First-principles data

rhombohedral Sn3Ge3Si8 [R3m], neutral Vac_Sn (site 1 of 3), 42-atom host supercell | r²SCAN | greatest distance moved by any host atom: 2.433 Å
cubic TaNbMoCr [F-43m] | HSE | electronic DOS in a window of about ±0.4 eV centered on the Fermi energy: 0.762 states/eV per atom
cubic MnRh2Ga [Fm-3m], Cu_Mn, 1 of 8 replaced | GGA-PBEsol | energy of substitution: 0.46 eV
tetragonal TaCuGa2 [P4/mmm], Hf_Ta, 1 of 8 replaced | r²SCAN | energy of substitution: -0.90 eV
Tl2LiAgI2Cl2 [Pmm2] | vdW-DF-C09 | CBM effective mass: 0.93 m_0
monoclinic Zr3SOSe3Te [Cm] | r2SCAN+D3(BJ) | enthalpy of formation: -1.82 eV per atom
c-Hf3N4, Ag_Hf, 1 of 24 replaced | HSE | calculated widest DOS gap near the Fermi level E_F: 1.312 eV | calculated HOMO-LUMO energy gap ΔE_HL: 0.000 eV; vs expt.: undoped Hf3N4 (cubic (c-Hf3N4), I-43d): band gap 1.8 eV
cubic Cs2SiH6 [Fm-3m], Ga_Si, 1 of 8 replaced | GGA-PBEsol | M_tot per cell: 1 μB | largest single-site spin moment (m_max): 0.101 μB
tetragonal YRhAl5 [P4/mmm], neutral Vac_Al (12-fold site), 56-atom host supercell | vdW-DF3-opt2 | electronic DOS in a window of about ±0.4 eV centered on the Fermi energy: 0.296 states/eV per atom
hexagonal V2AlN(11-20) slab [P63/mmc], 4.3-Å-thick slab | HSEsol | calculated band gap: 0.00 eV
orthorhombic Ag2CdSiSe2Te2 [Fmm2] | HSE | enthalpy of formation: -0.36 eV per atom
tetragonal LiCaUF8 [I-4] | PBEsol+U+D3(BJ)-ATM | largest single-site spin moment (m_max): 0.864 μB